DFT results

At the r2SCAN+rVV10 level, the (110) surface of Ni3AgAl4 (P4/mmm) (6.1 Å film) shows a specific surface energy of 1.76 J/m2. At the HSE06 level, the (100) facet of VRh<sub>2</sub>Pt (Ama2) (8.6 Å thick) (remark: doubtful: it includes the strain energy of another functional's geometry) shows a specific surface energy of 2.31 J/m2. According to r2SCAN, the (10-10) facet of Ta<sub>2</sub>Fe<sub>3</sub>Ga (P6<sub>3</sub>/mmc) (8.3 Å thick) has a specific surface energy of 2.98 J/m2. At the HSEsol level, the (100) facet of BaGa<sub>2</sub>Ge<sub>2</sub> (Cmcm) (8.8 Å thick) (remark: doubtful: it includes the strain energy of another functional's geometry) shows a specific surface energy of 0.77 J/m2.